{"compound": "Cs₂InBiI₆", "space_group": "R3̄, No. 148", "system": "(101̄0)-oriented surface, 5.1 Å thick layer", "method": "PET-OMat-S (machine-learned potential)", "surface energy [J/m²]": 0.1}
{"compound": "PtNi₂Cu₃", "space_group": "P6̄m2, No. 187", "system": "(112̄0)-oriented surface, 5.2 Å thick layer", "method": "HSE06", "remark": "doubtful: it includes the strain energy of another functional's geometry", "surface energy [J/m²]": 1.2}
{"compound": "Sc₃NiZn₂", "space_group": "Cmmm, No. 65", "system": "(100)-oriented surface, 11.6 Å thick layer", "method": "PET-OMat-S (machine-learned potential)", "surface energy [J/m²]": 1.1}
{"compound": "Ta₃Al₂", "space_group": "P4/mbm, No. 127", "system": "(100)-oriented surface, 17.3 Å thick layer", "method": "LDA", "remark": "doubtful: it includes the strain energy of another functional's geometry", "surface energy [J/m²]": 2.9}
{"compound": "Ti₃TaW₄", "space_group": "Cmm2, No. 35", "system": "(100)-oriented surface, 7.9 Å thick layer", "method": "r2SCAN", "surface energy [J/m²]": 2.9}
{"compound": "Sr₃CoC₃N₃", "space_group": "P6₃/m, No. 176", "system": "(0001)-oriented surface, 10.7 Å thick layer", "method": "GAM", "remark": "doubtful: it includes the strain energy of another functional's geometry", "surface energy [J/m²]": 0.6}
{"compound": "LaRuNiAs₂", "space_group": "P4/nmm, No. 129", "system": "(100)-oriented surface, 6.4 Å thick layer", "method": "BEEF-vdW", "remark": "doubtful: it includes the strain energy of another functional's geometry", "surface energy [J/m²]": 1.2}
{"compound": "MgCdS₂", "space_group": "Pmc2₁, No. 26", "system": "(110)-oriented surface, 14.1 Å thick layer", "method": "HISS+SOC", "remark": "doubtful: it includes the strain energy of another functional's geometry", "surface energy [J/m²]": 0.5}
{"compound": "PdNi2", "space_group": "P-3m1", "system": "(10-10) surface, 4.5 Å film", "method": "PBEsol", "surface energy [J/m²]": 2.1}
{"compound": "CsMgInAs₂", "space_group": "C2/m, No. 12", "system": "(010)-oriented surface, 4.4 Å thick layer", "method": "PBEsol", "surface energy [J/m²]": 0.4}
{"compound": "Ca₂Ti₂SnO₈", "space_group": "C2/m, No. 12", "system": "(110)-oriented surface, 15.8 Å thick layer", "method": "vdW-DF2", "remark": "doubtful: it includes the strain energy of another functional's geometry", "surface energy [J/m²]": 0.9}
{"compound": "Nb₃MoRu₂", "space_group": "Cmmm, No. 65", "system": "(010)-oriented surface, 13.4 Å thick layer", "method": "r2SCAN", "surface energy [J/m²]": 2.3}
{"compound": "ZnSnAsSb", "space_group": "Cc", "system": "(010) surface, 12.9 Å film", "method": "HISS+SOC", "remark": "doubtful: it includes the strain energy of another functional's geometry", "surface energy [J/m²]": 0.6}
{"compound": "MgCd₃S₃Se", "space_group": "Cm, No. 8", "system": "(010)-oriented surface, 6.2 Å thick layer", "method": "PET-OMAD-S (machine-learned potential)", "surface energy [J/m²]": 0.5}
{"compound": "Cu₄As", "space_group": "I4/m, No. 87", "system": "(110)-oriented surface, 4.1 Å thick layer", "method": "r2SCAN", "surface energy [J/m²]": 1.7}
{"compound": "PtZn₃", "space_group": "Pmmn, No. 59", "system": "(100)-oriented surface, 8.7 Å thick layer", "method": "OFR2", "remark": "doubtful: it includes the strain energy of another functional's geometry", "surface energy [J/m²]": 1.1}
{"compound": "Li5ReN4", "space_group": "Pmmn", "system": "(010) surface, 6.7 Å film", "method": "PET-OMat-S (machine-learned potential)", "surface energy [J/m²]": 0.9}
{"compound": "TiRuO₃", "space_group": "P2₁/m, No. 11", "system": "(001)-oriented surface, 13.4 Å thick layer", "method": "PBEsol+U", "remark": "doubtful: it includes the strain energy of another functional's geometry", "surface energy [J/m²]": 0.9}
{"compound": "Y₃Sc₂AlN₆", "space_group": "C2/m, No. 12", "system": "(010)-oriented surface, 9.8 Å thick layer", "method": "r2SCAN", "surface energy [J/m²]": 2.3}
{"compound": "Ca₅LaN₄", "space_group": "C2/m, No. 12", "system": "(010)-oriented surface, 7.2 Å thick layer", "method": "PBEsol", "surface energy [J/m²]": 0.9}
{"compound": "TaW₄Mo₅", "space_group": "P4/mmm, No. 123", "system": "(101)-oriented surface, 9.3 Å thick layer", "method": "HSE06", "remark": "doubtful: it includes the strain energy of another functional's geometry", "surface energy [J/m²]": 4.0}
{"compound": "Mg₂Cd₂STe₃", "space_group": "Cm, No. 8", "system": "(010)-oriented surface, 6.7 Å thick layer", "method": "r2SCAN+D4", "surface energy [J/m²]": 0.4}
{"compound": "BaScAgS₂Se", "space_group": "Cmcm, No. 63", "system": "(110)-oriented surface, 11.5 Å thick layer", "method": "HISS", "remark": "doubtful: it includes the strain energy of another functional's geometry", "surface energy [J/m²]": 0.4}
{"compound": "TaPt₂Ni", "space_group": "Pmmn, No. 59", "system": "(100)-oriented surface, 11.0 Å thick layer", "method": "HSEsol+SOC", "remark": "doubtful: it includes the strain energy of another functional's geometry", "surface energy [J/m²]": 2.4}